First-principles data

Q: What does r2SCAN meta-GGA give for a substitutional nitrogen atom paired with a substitutional nitrogen atom in cubic diamond (carbon) (in the q = 0 charge state) (remark: such values missed their lab check)?
A: The C 1s binding-energy shift from the defect-free crystal in the initial-state approximation (average of 6 atoms 2.0 Å from the defect center) is 0.67 eV, the C 1s binding-energy shift from the defect-free crystal in the initial-state approximation (average of 2 atoms 2.6 Å from the defect center) is 0.11 eV and the C 1s binding-energy shift from the defect-free crystal in the initial-state approximation (average of 6 atoms 3.2 Å from the defect center) is -0.21 eV.

Q: What does r2SCAN meta-GGA give for carbon-site fluorine paired with silicon-site phosphorus in 4H-silicon carbide (4H polytype, charge 0, on the Si site with 4 C at 1.89 to 1.90 Å and the C site with 4 Si at 1.89 Å) (remark: such values missed their lab check)?
A: The initial-state C 1s BE shift vs. pristine bulk (one atom, 3.8 Å from defect center) is -0.09 eV, the initial-state Si 2p BE shift vs. pristine bulk (one atom, 4.1 Å from defect center) is -0.02 eV, the initial-state Si 2p BE shift vs. pristine bulk (one atom, 4.2 Å from defect center) is 0.05 eV and the initial-state C 1s BE shift vs. pristine bulk (one atom, 5.1 Å from defect center) is 0.27 eV.